Q: What does optB86b-vdW on r²SCAN geometries give for Na at a substitutional site in Cu (space group Fm-3m) (remark: not checked against measurements)?
A: The E<sub>sol</sub>(Na) vs. bulk Na is 1.45 eV.

Q: What does rev-vdW-DF2 on r²SCAN+rVV10 geometries give for one Ne atom in amorphous organosilica (SiCOH) with a quarter of its siloxane linkages replaced by Si-CH<sub>2</sub>-Si (represented by Si<sub>32</sub>C<sub>16</sub>O<sub>48</sub>H<sub>32</sub>) (min.-energy site, 1 cell, d(center–nearest atom) = 2.53 Å in pristine glass, min. contact d(Ne···H) = 2.58 Å) (remark: not checked against measurements; the glass is a bond-switching model)?
A: The ΔE<sub>sol</sub> (free gas → dissolved state, negative if exothermic) is -0.08 eV.

Q: What does r2SCAN meta-GGA give for Ru on Si's site in TaSi2 (space group P6222) (remark: not checked against measurements)?
A: The heat of solution of ruthenium (references: bulk Ru and bulk Si) is 1.50 eV.

Task: estimate the r²SCAN on r²SCAN+rVV10 geometries result for one triplet O2 molecule in SiCO glass without hydrogen (carbon content 9 at.%, represented by Si<sub>42</sub>C<sub>10</sub>O<sub>64</sub>) (lowest-energy solute site in one amorphous cell, centred 3.08 Å from the nearest atom of the solute-free host, minimum solute–host separation r(O–O) = 3.02 Å) (remark: not checked against measurements; the glass is a bond-switching model; the search can miss sites where the gas takes an electron or reacts).
Answer: ΔE<sub>sol</sub> (free gas → dissolved state, negative if exothermic) -0.09 eV

Task: estimate the RPBE on r²SCAN geometries result for Fe on Ni's site in NiAl (space group Pm-3m) (rich limits set by the pure elements or spontaneous vacancies, ignoring other compounds) (remark: not checked against measurements).
Answer: dissolution energy of Fe from bulk Fe (Ni-rich) 0.70 eV and dissolution energy of Fe from bulk Fe (Al-rich) -0.34 eV

Q: What does optB86b-vdW on r²SCAN geometries give for Cu incorporated on the N sublattice in vanadium nitride V<sub>2</sub>N (space group P-31m) (most favorable crystallographically distinct site) (remark: not checked against measurements)?
A: The heat of solution of copper (references: bulk Cu, N<sub>2</sub>) is 6.89 eV.

Task: estimate the r²SCAN+rVV10 on rescaled r²SCAN geometries result for I bound to the Al vacancy in Al-Sc compound Al<sub>3</sub>Sc (space group Pm-3m) (I with 4 Sc and 8 Al neighbors, including Al vacancy formation, chemical potentials from gaseous I2 for I and the pure element for Al) (remark: not checked against measurements).
Answer: energy of solution ΔE<sub>sol</sub> (ZPE not included) 2.85 eV and solution energy including r2SCAN zero-point energy 2.86 eV

Task: estimate the rev-vdW-DF2 on r²SCAN+rVV10 geometries result for one Ar atom in SiO<sub>2</sub> (amorphous, densified) (min.-energy site, 1 cell, d(center–nearest atom) = 2.43 Å in pristine glass, min. contact d(Ar···O) = 2.75 Å) (remark: not checked against measurements; the glass is a bond-switching model).
Answer: ΔE<sub>sol</sub> (free gas → dissolved state, negative if exothermic) 0.38 eV

Task: estimate the r2SCAN meta-GGA result for W incorporated on the Nb sublattice in niobium nitride NbN (space group P-6m2) (element-rich limits at μ<sub>i</sub> = μ<sub>i</sub>(pure element) or where a vacancy formation energy reaches zero, other compounds neglected) (remark: not checked against measurements).
Answer: dissolution energy of W from bulk W (Nb-rich) 1.50 eV and dissolution energy of W from bulk W (N-rich) -1.15 eV

Q: What does DD-PBE0 on r²SCAN geometries give for Mo interstitial in carbon-doped oxide (SiCOH) with CH3:Si = 2:3 (total charge +1, E<sub>F</sub> halfway between the band edges, sample mean over cells with the metal at each cell's lowest-energy site) (remark: not checked against measurements; the glass is a bond-switching model)?
A: The solution energy relative to a free Mo atom is -1.45 eV.

Q: What does PBEsol on rescaled r²SCAN geometries give for B bound to the C vacancy in titanium aluminum carbide Ti<sub>2</sub>AlC (space group P6<sub>3</sub>/mmc) (vacancy creation plus B insertion beside 6 Ti, B<sub>2</sub>H<sub>6</sub> dissociating to supply B and give off H<sub>2</sub>, removed C at the pure element's chemical potential) (remark: not checked against measurements)?
A: The energy of solution ΔE<sub>sol</sub> (ZPE not included) is 1.60 eV and the solution energy including r2SCAN zero-point energy is 1.28 eV.

Q: What does RPBE on rescaled r²SCAN geometries give for a Br interstitial defect in Rh (space group Fm-3m) (ground-state site, Br–Rh coordination number 6, bromine uptake from HBr with H<sub>2</sub> evolution) (remark: not checked against measurements; the small cell strains the interstitial, raising its energy)?
A: The energy of solution ΔE<sub>sol</sub> (ZPE not included) is 7.31 eV and the solution energy including r2SCAN zero-point energy is 7.33 eV.

Task: estimate the r²SCAN on r²SCAN+rVV10 geometries result for one Cl2 molecule in porous organosilicate glass (SiCOH) with a CH3:Si ratio of 2:3 (Si<sub>27</sub>C<sub>18</sub>O<sub>45</sub>H<sub>54</sub> model) (min.-energy site, 1 cell, d(center–nearest atom) = 2.83 Å in pristine glass, min. contact d(Cl···O) = 2.86 Å) (remark: not checked against measurements; the glass is a bond-switching model; for the intact gas, which may also react with the glass).
Answer: ΔE<sub>sol</sub> (free gas → dissolved state, negative if exothermic) -0.19 eV

Task: estimate the HSE06 on r²SCAN geometries result for tin interstitial in hydrogenated silicon nitride glass (SiN:H), 20 at.% hydrogen (total charge +3, E<sub>F</sub> halfway between the band edges, sample mean over cells with the metal at each cell's lowest-energy site) (remark: not checked against measurements; the glass is a bond-switching model; charge or spin leaves the guest in some cells; the guest binds to a flaw of the glass in some cells).
Answer: solution energy relative to a free Sn atom 2.33 eV

Q: What does r²SCAN+rVV10 on rescaled r²SCAN geometries give for C bound to the Ti vacancy in titanium silicide TiSi<sub>2</sub> (space group Fddd) (vacancy creation plus C insertion beside 4 Si, CH<sub>4</sub> dissociating to supply C and give off H<sub>2</sub>, removed Ti at the pure element's chemical potential) (remark: not checked against measurements)?
A: The energy of solution ΔE<sub>sol</sub> (ZPE not included) is 6.85 eV and the solution energy including r2SCAN zero-point energy is 6.28 eV.

Q: What does r2SCAN meta-GGA give for an Al interstitial defect in tantalum nitride Ta<sub>4</sub>N<sub>5</sub> (space group I4/m) (remark: not checked against measurements)?
A: The E<sub>sol</sub>(Al) vs. bulk Al is 0.43 eV.

Task: estimate the optB86b-vdW on r²SCAN geometries result for Co incorporated on the W sublattice in tungsten silicide WSi<sub>2</sub> (space group I4/mmm) (remark: not checked against measurements; may not be converged with the cell's size; the lone guest isn't fully relaxed).
Answer: heat of solution of cobalt (references: bulk Co and bulk W) 1.48 eV

Task: estimate the r²SCAN+rVV10 on rescaled r²SCAN geometries result for a N interstitial defect in nickel silicide NiSi (space group Pnma) (energetically preferred site, N with 2 Si and 3 Ni neighbors, NH<sub>3</sub> as the N source, H<sub>2</sub> released) (remark: not checked against measurements).
Answer: energy of solution ΔE<sub>sol</sub> (ZPE not included) 2.76 eV and solution energy including r2SCAN zero-point energy 2.35 eV

Q: What does r²SCAN+rVV10 on rescaled r²SCAN geometries give for interstitial C in Pd (space group Fm-3m) (most stable site, C next to 6 Pd, C taken from CH4 with release of H2) (remark: the same calculation in r2SCAN missed its lab check on heats of solution; run without spin, though r2SCAN would give the crystal moments)?
A: The energy of solution ΔE<sub>sol</sub> (ZPE not included) is 1.64 eV and the solution energy including r2SCAN zero-point energy is 1.07 eV.

Task: estimate the r2SCAN meta-GGA result for Al interstitial in a-Ni<sub>50</sub>Ta<sub>50</sub> (inserted into the largest voids, then relaxed, average over sites) (remark: not checked against measurements; a learned potential made the glass).
Answer: insertion energy relative to bulk Al -0.03 eV and insertion energy at the transition state of the easiest hop, with respect to bulk Al 1.10 eV

Task: estimate the rev-vdW-DF2 on r²SCAN+rVV10 geometries result for one N2 molecule in amorphous sp² network of BN (min.-energy site, 1 cell, d(center–nearest atom) = 2.8 Å in pristine glass, min. contact d(N···B) = 2.72 Å) (remark: not checked against measurements; the glass is a bond-switching model; for the intact gas, which may also react with the glass).
Answer: ΔE<sub>sol</sub> (free gas → dissolved state, negative if exothermic) -0.07 eV

Task: estimate the PBEsol on r²SCAN geometries result for an extra Ru atom in amorphous La2O3 (charge +2, Fermi level at mid-gap, mean over cells' lowest sites) (remark: not checked against measurements; a learned potential made the glass; the glass settled further in some cells; this method may prefer other sites).
Answer: insertion energy relative to bulk Ru 1.62 eV and solution energy relative to a free Ru atom -6.15 eV

Task: estimate the r²SCAN+rVV10 on r²SCAN geometries result for Cu interstitial in a-CaMgSi<sub>2</sub>O<sub>6</sub> (total charge +1, E<sub>F</sub> halfway between the band edges, sample mean over cells with the metal at each cell's lowest-energy site) (remark: not checked against measurements; a learned potential made the glass).
Answer: insertion energy relative to bulk Cu 0.90 eV and solution energy relative to a free Cu atom -3.24 eV

Q: What does PBEsol on r²SCAN geometries give for a Li interstitial defect in zirconium nitride ZrN (space group Fm-3m) (remark: not checked against measurements)?
A: The E<sub>sol</sub>(Li) vs. bulk Li is 4.04 eV.

Task: estimate the r²SCAN on r²SCAN+rVV10 geometries result for one CO molecule in Si<sub>22</sub>C<sub>22</sub>O<sub>33</sub>H<sub>66</sub> supercell representing low-k OSG (SiCOH) with one terminal methyl per Si (min.-energy site, 1 cell, d(center–nearest atom) = 1 Å in pristine glass, min. contact d(O···H) = 2.65 Å) (remark: not checked against measurements; the glass is a bond-switching model).
Answer: ΔE<sub>sol</sub> (free gas → dissolved state, negative if exothermic) -0.05 eV

Task: estimate the r2SCAN meta-GGA result for Cr incorporated on the Cu sublattice in Cu-Al compound CuAl<sub>2</sub> (space group I4/mcm) (element-rich limits at μ<sub>i</sub> = μ<sub>i</sub>(pure element) or where a vacancy formation energy reaches zero, other compounds neglected) (remark: not checked against measurements).
Answer: dissolution energy of Cr from bulk Cr (Cu-rich) 1.02 eV and dissolution energy of Cr from bulk Cr (Al-rich) 0.54 eV

Task: estimate the r2SCAN meta-GGA result for Mn incorporated on the W sublattice in tungsten nitride WN (space group Pm-3m) (remark: not checked against measurements).
Answer: heat of solution of manganese (references: bulk Mn and bulk W) 0.92 eV

Task: estimate the optB86b-vdW on r²SCAN geometries result for interstitial Cu in Mo2C (space group Pbcn) (remark: not checked against measurements).
Answer: E<sub>sol</sub>(Cu) vs. bulk Cu 3.77 eV

Task: estimate the r²SCAN+rVV10 on r²SCAN geometries result for an interstitial Al in OSG (SiCOH) (a quarter of bridging linkages CH<sub>2</sub>) (total charge +1, E<sub>F</sub> halfway between the band edges, sample mean over cells with the metal at each cell's lowest-energy site) (remark: not checked against measurements; the glass is a bond-switching model).
Answer: insertion energy relative to bulk Al 0.81 eV and solution energy relative to a free Al atom -2.92 eV

Q: What does optB86b-vdW on r²SCAN geometries give for Mn incorporated on the Al sublattice in Ti-Al compound TiAl<sub>3</sub> (space group I4/mmm) (most favorable crystallographically distinct site) (remark: not checked against measurements)?
A: The heat of solution of manganese (references: bulk Mn and bulk Al) is 1.07 eV.

Q: What does r²SCAN+rVV10 give for one H2O molecule in methylated silica glass (SiCOH) with three Si atoms per methyl group (simulation cell Si<sub>30</sub>C<sub>10</sub>O<sub>55</sub>H<sub>30</sub>) (min.-energy site, 1 cell, d(center–nearest atom) = 2.59 Å in pristine glass, min. contact d(H···O) = 2.01 Å) (remark: not checked against measurements; the glass is a bond-switching model)?
A: The ΔE<sub>sol</sub> (free gas → dissolved state, negative if exothermic) is -0.55 eV and the ZPE term in the dissolution energy is 0.08 eV.

Task: estimate the RPBE on r²SCAN geometries result for W on Ti's site in TiN (space group Fm-3m) (remark: not checked against measurements).
Answer: heat of solution of tungsten (references: bulk W and bulk Ti) 3.40 eV